When HfMoN2 (P-6m2) is calculated with LDA, the D(E) averaged from about 0.2 eV below to about 0.2 eV above E_F is 0.444 states/eV per atom and the average Fermi velocity is 4.453 10⁵ m/s.
When BaZn2Sn2 (P4/nmm) (+1% biaxial strain in the (001) plane) is calculated with PBE+D3(BJ) (remark: doubtful), the D(E) averaged from about 0.2 eV below to about 0.2 eV above E_F is 0.301 states/eV per atom.
We ran PBEsol on GePt3Si3Zr (#6) and found that its D(E) averaged from about 0.2 eV below to about 0.2 eV above E_F is 0.444 states/eV per atom.
We ran PBE on ThCr2Si2-type As2LaPd2 and found that its D(E) averaged from about 0.2 eV below to about 0.2 eV above E_F is 0.341 states/eV per atom, its direction-averaged Drude plasma frequency is 4.062 eV, its bare in-plane plasma frequency ω_p,ab is 3.653 eV, its c-axis unscreened plasma energy is 4.776 eV, its product of resistivity and electron mean free path, averaged over directions is 18.27 10⁻¹⁶ Ω m² and its resistivity–mean free path product in the basal plane is 22.81 10⁻¹⁶ Ω m².
When NbO6Ta2 (#164) (under biaxial strain of -1.2% in the (0001) plane) is calculated with revPBE, the D(E) averaged from about 0.2 eV below to about 0.2 eV above E_F is 0.706 states/eV per atom.
We ran LAK on zinc-blende Sn0.5Ge0.5 (under biaxial strain of -0.5% in the (110) plane) and found that its D(E) averaged from about 0.2 eV below to about 0.2 eV above E_F is 0.008 states/eV per atom.
When CoFeMn2 (#71) is calculated with r2SCAN, the D(E) averaged from about 0.2 eV below to about 0.2 eV above E_F is 0.756 states/eV per atom, the average Fermi velocity is 3.317 10⁵ m/s, the spin polarization around the Fermi energy is -34.12 % and the maximum local spin moment is 3.192 μ_B.
When HfS4Sn (#115) is calculated with PBE (remark: doubtful), the D(E) averaged from about 0.2 eV below to about 0.2 eV above E_F is 0.097 states/eV per atom.
When AuInTeSe (R3m) is calculated with PBE, the D(E) averaged from about 0.2 eV below to about 0.2 eV above E_F is 0.560 states/eV per atom and the average Fermi velocity is 6.467 10⁵ m/s.
We ran PBEsol on CNTaZr (#123) (uniaxial strain ∥ [001]: -0.8%) and found that its D(E) averaged from about 0.2 eV below to about 0.2 eV above E_F is 0.317 states/eV per atom, its average Fermi velocity is 8.979 10⁵ m/s, its E_strain is 1.486 meV/atom and its longitudinal stress in uniaxial tension (+) or compression (−) is -4.646 GPa.
When AlAu2Mn (#225) is calculated with r2SCAN, the D(E) averaged from about 0.2 eV below to about 0.2 eV above E_F is 0.347 states/eV per atom, the average Fermi velocity is 9.254 10⁵ m/s, the spin polarization around the Fermi energy is -32.02 % and the maximum local spin moment is 4.025 μ_B.
When GeNiPd (#129) (under biaxial strain of -1.5% in the (001) plane) is calculated with PBEsol, the D(E) averaged from about 0.2 eV below to about 0.2 eV above E_F is 0.169 states/eV per atom, the E_strain is 5.426 meV/atom and the direction-averaged in-plane stress σ_ip (positive for tension) is -4.301 GPa.